Calculated properties

r2SCAN+rVV10 run on bare 2×2 adatom–rest-atom reconstructed (111) face of Si, In atom (in CH3In; bonded to C, and to 2 Si of the surface) of reacted InMe3 (split into CH3In (on Si) and 2 × CH3 (on Si)), adsorption density 0.65 nm⁻² (remark: the real surface's full reconstruction is left out; other products may be lower) finished: In-C bond distance = 2.17 Å, min. In-Si bond length (to surface) = 2.59 Å, longest In–Si(surf) bond length = 2.66 Å, vertical offset Δz from the highest non-H atom of the pre-adsorption surface = 1.2 Å